Simulation summary

A slab model of the (10-10) surface of VIrGa (roughly 12 angstroms thick, using the ordered phase's crystallographic axes, outermost gallium atoms replaced by silicon) was studied in PBEsol+DMFT, where its largest paramagnetic-state d-shell local moment at long times equals 1.646 Bohr magnetons and its largest instantaneous d-shell magnetic moment equals 2.429 Bohr magnetons. A Cl_F center in cubic lutetium trifluoride (Pm-3m) (1/24 substitution) was studied in HSE06 hybrid DFT, where its theoretical largest eigenvalue gap in the neighborhood of the Fermi level equals 7.411 eV and its theoretical energy of the lowest unoccupied state relative to the highest occupied state equals 7.411 eV. monoclinic Hf3Zr3B3N2 (Cm) was studied in revTPSS, where its D(E) averaged from about 0.4 eV below to about 0.4 eV above EF equals 0.412 states/eV per atom. Within PET-OMat-S (machine-learned potential), a Gd_Cu^{0} center in tetragonal GdCu2O4 (I41/a) (28-atom supercell, elemental reference states) is found to have a formation energy of -5.03 eV. Within DFT (PBEsol), Au3In5Sn (Imm2) is found to have a mean atomic volume of 23.6 Å^3/atom. A Zn_Ni center (site 5 of 6) in tetragonal Ni15Sn4Sb (P4/mmm) (Zn doping level: 6.67%) was studied in r2SCAN meta-GGA, where its cell parameter a equals 3.691 Å, its c equals 18.73 Å, its average distance from the dopant site to its 12 nearest neighbors equals 2.673 Å and its relative change in volume per atom equals 1.784 %. The (100) surface of tetragonal Ga3Al2As5 (I-4m2) (film thickness 4.0 Å) was studied in HSE06 hybrid DFT, where its theoretical direct band gap equals 2.537 eV. When Al0.40Ga0.60As (alloy, F-43m) is measured, the band gap is 1.92 eV (film, 296 K, band-edge photoluminescence peak energy, composition by AES). tetragonal Ni2ZrGe2 (P4/nmm) was studied in PET-OMat-S (machine-learned potential), where its enthalpy of formation equals -0.55 eV/atom. Within DFT (PBEsol), the (010) surface of Ge2Si5C (Cm) (3.7 Å film) is found to have a surface energy of 0.97 J m-2. Within r2SCAN+D3(BJ), a 2D sheet of monoclinic Bi2Sb2STe5 (Cm) (thickness 1 layer) is found to have an orientationally averaged effective hole mass (harmonic average) of 0.457 m₀. The (010) surface of monoclinic GeSiC (Cm) (film thickness 8.3 Å) was studied in optB88-vdW, where its theoretical band gap Eg equals 0.00 eV. Ga8Se3S5 (Cm) was studied in HSE06+D3(BJ), where its theoretical band gap Eg equals 2.20 eV. Within r2SCAN meta-GGA, Na substituting for Zr (site 1 of 3) in Zr5NbC5 (C2/m) (1 in 15) is found to have an energy of substitution of 3.53 eV. Within DFT-LDA, tetragonal TiPdAu (I4mm) is found to have a D(E) averaged from about 0.2 eV below to about 0.2 eV above EF of 0.542 states/eV per atom and an average vF of 3.510 10⁵ m/s. Sr6TeS4Se (C2/m) was studied in HSE12s (remark: doubtful: it includes the strain energy of another functional's geometry), where its ΔE_mix vs. C2/m Sr6S5Se and C2/m Sr6Te5Se equals 28.47 meV atom⁻¹. Within optB88-vdW, trigonal CoAu3Al6 (P3m1) is found to have a D(E) averaged from about 0.4 eV below to about 0.4 eV above EF of 0.246 states/eV per atom. A neutral C interstitial in ScAg3Al2 (P63/mmc) (36-atom cell, from the pure elements) was studied in DFT-LDA (remark: doubtful: it includes the strain energy of another functional's geometry), where its formation energy equals 0.88 eV. A Mn_Ir center (site 1 of 2) in cubic Ti6Ir7Al16 (Fm-3m) (1/7 substitution) was studied in PET-OMat-S (machine-learned potential), where its energy of substitution equals 2.29 eV. Within r2SCAN meta-GGA, tetragonal B4PAsSb2 (I-42m) is found to have a theoretical largest eigenvalue gap in the neighborhood of the Fermi level of 0.850 eV and a theoretical energy of the lowest unoccupied state relative to the highest occupied state of 0.850 eV. Within r2SCAN+rVV10+SOC, monoclinic Ba4Pb2Bi5 (P2/m) is found to have a D(E) averaged from about 0.4 eV below to about 0.4 eV above EF of 0.444 states/eV per atom. Within rev-vdW-DF2, an Ag_Te center (next to 3 As) in trigonal Ge2As2Te5 (P-3m1) (1/20 substitution) is found to have an energy of substitution of 1.05 eV. Within DFT (PBEsol), the (10-10) surface of hexagonal YNi2Ge (P63/mmc) (film thickness 7.0 Å) is found to have a D(E) averaged from about 0.2 eV below to about 0.2 eV above EF of 0.759 states/eV per atom. Within PET-OMAD-S (machine-learned potential), orthorhombic Si2GeSn (Fmm2) is found to have a mean atomic volume of 25.3 Å^3/atom. Within HSE06 hybrid DFT, the (100) surface of orthorhombic IrAsTe (Pmn21) (film thickness 5.9 Å) is found to have a theoretical direct band gap of 0.544 eV. rhombohedral In4Al2P3Sb3 (R3) was studied in PET-OMAD-S (machine-learned potential), where its mean atomic volume equals 27.7 Å^3/atom. Within HSE06 hybrid DFT, the (101) surface of Sr2YCu3O6 (P4/mmm) (3.6 Å film) is found to have a D(E) averaged from about 0.2 eV below to about 0.2 eV above EF of 0.484 states/eV per atom. Within r2SCAN+D3(BJ), LaAu4ZnAl2 (R-3m) is found to have a D(E) averaged from about 0.4 eV below to about 0.4 eV above EF of 0.375 states/eV per atom. Within DFT (PBEsol), an Y_La center (12-fold site) in tetragonal La3Cu (P4/mmm) (1/24 substitution) is found to have a D(E) averaged from about 0.4 eV below to about 0.4 eV above EF of 1.293 states/eV per atom. Within PET-OMAD-S+D3(BJ) (machine-learned potential), a Ga_Si center (site 4 of 6) in monoclinic Sn2Ge2Si3 (Cm) (1/18 substitution) is found to have an energy of substitution of -0.01 eV. Within r2SCAN meta-GGA, Ti substituting for Mo in Hf2MoZn2 (Cmmm) (1 in 7) is found to have a cell parameter a of 3.741 Å, a unit cell dimension b of 14.30 Å, a c of 3.311 Å, an average distance from the dopant site to its 10 nearest neighbors of 2.972 Å and a relative change in volume per atom of 0.084 %. The (100) surface of tetragonal MgMnP (P4/nmm) (film thickness 5.6 Å) was studied in HSE06 hybrid DFT, where its net magnetic moment μ equals 1.33 μB/atom. Within DFT (PBEsol), the (100) surface of NiCu2Al (I4/mmm) (5.3 Å film) is found to have a surface energy of 2.04 J m-2.